First-principles data

wurtzite AlN (space group P63mc), pair made of a hafnium substitutional on aluminum and a hafnium substitutional on aluminum, charge +1, spin 1/2, about Cs symmetry, nucleus: Al with 4 N at 1.88 to 1.90 Å, 5.34 Å from the atom with the most spin by DD-PBE0 on HSE06 geometries (remark: the isotropic part lacks core polarization) => a_iso(²⁷Al) 12.2 MHz, axial part b of the aluminum-27 hyperfine interaction (A∥ = A_iso + 2b) 0.76 MHz